Calculated properties

RhAsTe in Pca21, (010) surface, 12.3 Å film
functional: DFT-HSE06
γ_surf: 0.77 J m-2

Fe₃Ni₂(100) surface in Pmna, 4.0 Å thin film
functional: PBEsol+SOC
γ_surf: 2.42 J m-2

CuInGa₃(100) surface in P2₁/m, 11.9 Å thin film
functional: DFT-PBEsol
γ_surf: 0.73 J m-2

CoPdAu₂Sn₄(010) surface in C2/m, 10.3 Å thin film
functional: MACE-MPA-0 (machine-learned potential)
γ_surf: 0.79 J m-2

La₄Br₅Cl(010) surface in C2/m, 4.0 Å thin film
functional: WC
remark: doubtful: it includes the strain energy of another functional's geometry
γ_surf: 0.54 J m-2

CaRu₂CP(100) surface in Cmcm, 7.5 Å thin film
functional: DFT-r2SCAN
γ_surf: 1.78 J m-2

RhCoP in P4/nmm, (100) surface, 8.7 Å film
functional: DFT-HSE06
remark: doubtful: it includes the strain energy of another functional's geometry
γ_surf: 2.24 J m-2

YCo2Si2 in I4/mmm, (100) surface, 7.7 Å film
functional: MACE-MPA-0 (machine-learned potential)
γ_surf: 1.98 J m-2

V₄Ru₄Ir₅(100) surface in I4/m, 9.7 Å thin film
functional: DFT-HSE06
remark: doubtful: it includes the strain energy of another functional's geometry
γ_surf: 3.39 J m-2

C14 Laves phase TiCr₂(101̄0) surface, 8.4 Å thin film
functional: SevenNet-l3i5 (machine-learned potential)
γ_surf: 2.10 J m-2

ThAsS(100) surface in P4/nmm, 7.9 Å thin film
functional: DFT-HSE06
remark: doubtful: it includes the strain energy of another functional's geometry
γ_surf: 0.84 J m-2

Cu₃In(0001) surface in P6₃/mmc, 10.7 Å thin film
functional: r2SCAN+D3(BJ)
remark: doubtful: it includes the strain energy of another functional's geometry
γ_surf: 1.56 J m-2